* 4H-silicon carbide in P63mc, Ir dopant on a Si site, 4H polytype, Si(h) site, q = +1, no phonon-carrier scattering, defect concentration 1×10²⁰ cm⁻³: r2SCAN + T-matrix and Boltzmann transport (remark: this method missed its lab check on dopants that give free carriers; the defect's scattering is probably a little low) average phonon-defect scattering rate at 2 THz 5.6 ns⁻¹, average phonon-defect scattering rate at 3 THz 230 ns⁻¹, average phonon-defect scattering rate at 4 THz 390 ns⁻¹, average phonon-defect scattering rate at 6 THz 64 ns⁻¹, average phonon-defect scattering rate at 8 THz 59 ns⁻¹, average phonon-defect scattering rate at 12 THz 83 ns⁻¹